First-principles data

When Re on Al's site in Ga3AlP4 (P-43m) (an ordered alloy) is calculated with DD-RSH-CAM, the shortest Re–P bond length, q = 0 is 2.29 angstrom, the off-centre displacement of the Re atom at charge 0 is 0.01 angstrom, the shortest Re–P bond length, q = -1 is 2.29 angstrom and the off-centre displacement of the Re atom at charge -1 is 0.12 angstrom.